DFT results

| formula | symmetry | theory | result |
|---|---|---|---|
| KSrBiI6 | P312 | r2SCAN | calculated density 4.140 g/cc; nearest-neighbor distance averaged over all atoms 3.173 angstrom; unit-cell parameter a 8.179 angstrom; unit cell dimension c 7.596 angstrom; average Sr-site bond length (6 nearest neighbors) 3.281 angstrom |
| ordered W0.75Mo1.25Ta | Imm2 | EAM (force field) | mean atomic volume 16 Å3/atom |
| TiCu2Ga | P4/mmm | r2SCAN | phonon resistivity ρph perpendicular to c at T = 300 K 38.95 uOhm cm; phonon resistivity ρph parallel to c at T = 300 K 16.38 uOhm cm; λep 0.532; electron mean free path λ (300 K) 3.133 nm |
| CaYAu2Ge2 | P-3m1 | r2SCAN | ΔEf -0.8 eV atom⁻¹ |